Ta2NbW3 (#65) by PBEsol -> bulk modulus B0 259 GPa
KAlSTe (#24) by HSE06 -> bulk modulus B0 26 GPa
CuSn2 (#225) by HSE06 -> bulk modulus B0 69 GPa
K2PtI4 (#123) by MACE-MPA-0+D3(BJ) (machine-learned potential) -> bulk modulus B0 11 GPa
NaAg2Cl3 (#139) by PBEsol -> bulk modulus B0 45 GPa
Ca5Bi2O2 (#123) by PBEsol -> bulk modulus B0 55 GPa
ScAgS2 (#156) by PBEsol -> bulk modulus B0 80 GPa
Ba5Cr5O14 (#164) by PBEsol (remark: not the ground state) -> bulk modulus B0 111 GPa
SrGaN (P4/nmm) by PET-OMAD-S (machine-learned potential) -> bulk modulus B0 69 GPa
Ta5Mo (#65) by SevenNet-0 (machine-learned potential) -> bulk modulus B0 212 GPa
Ba3Ca3As2P4 (#189) by PBEsol -> bulk modulus B0 46 GPa
Ni2AuCu (#119) by MACE-MPA-0 (machine-learned potential) -> bulk modulus B0 154 GPa
CdHgZn6Te7Se (#8) by MACE-MPA-0 (machine-learned potential) -> bulk modulus B0 44 GPa
L12 Mg3In by PET-OMAD-S (machine-learned potential) -> bulk modulus B0 38 GPa
HfTiAg2 (#35) by PBEsol -> bulk modulus B0 132 GPa
V3Zn3Al (P63/m) by PET-OMAD-S (machine-learned potential) -> bulk modulus B0 135 GPa
Sr4PbS5 (#87) by PET-OMat-S (machine-learned potential) -> bulk modulus B0 49 GPa
Cu2SnS3 (Imm2) by PBEsol -> bulk modulus B0 79 GPa
Al5InGa2Te2Se6 (#6) by PET-MAD-S 1.6+D3(BJ) (machine-learned potential) -> bulk modulus B0 31 GPa
LiNbSe3 (R-3) by MACE-MPA-0 (machine-learned potential) -> bulk modulus B0 23 GPa
ScTiGe4 (#38) by MACE-MPA-0 (machine-learned potential) -> bulk modulus B0 88 GPa
RhAsTe (P213) by PET-OMAD-S (machine-learned potential) -> bulk modulus B0 123 GPa
InGa3Al4SbAs7 (#1) by PET-OMAD-S (machine-learned potential) -> bulk modulus B0 61 GPa
Ti6V2CN3 (#8) by MACE-MPA-0 (machine-learned potential) -> bulk modulus B0 179 GPa
Mg4Pt2Ag (#166) by PET-MAD-S 1.6 (machine-learned potential) -> bulk modulus B0 79 GPa
Sn2SeSO10 (#5) by MACE-MPA-0 (machine-learned potential) -> bulk modulus B0 56 GPa
Sr2Na4Se3S (#8) by SevenNet-0 (machine-learned potential) -> bulk modulus B0 30 GPa
Hf2NbTe6 (#12) by r2SCAN+D3(BJ) -> bulk modulus B0 28 GPa
MgIr2Sn2 (#164) by PBEsol -> bulk modulus B0 139 GPa
Hf4Ag3PdCu4 (I4mm) by MACE-MPA-0 (machine-learned potential) -> bulk modulus B0 128 GPa
Sc5AsSe4 (#71) by PET-OMAD-S (machine-learned potential) -> bulk modulus B0 91 GPa
Be3HgTe4 (P-43m) by HSE06 -> bulk modulus B0 55 GPa